| formula | symmetry | theory | calculated band gap [eV] |
|---|---|---|---|
| Cs2Rb2ZnBi2 intermetallic | R-3m, rhombohedral | HSE06 hybrid DFT | 0.95 |
| RbLuGeSe3 | P21/m, monoclinic | HSE06 hybrid DFT | 1.54 |
| potassium thallium barium fluoride KTlBa2F8 | P2/m, monoclinic | HSE06 hybrid DFT | 4.73 |
| thallium iron neptunium oxide TlFeNpO6 | P-31c, trigonal | HSE06 hybrid DFT | 2.53 |
| bismuth molybdenum sulfide BiMoS | C2/m, monoclinic | HSE06 hybrid DFT | 0.00 |
| La4Pb3 | I-43d | HSE06 hybrid DFT | 0.00 |
| Cs2SnI5Cl | I4mm | HSE06 hybrid DFT | 1.01 |
| MgHf3Pd12 intermetallic | P4/mmm, tetragonal | r2SCAN meta-GGA | 0.00 |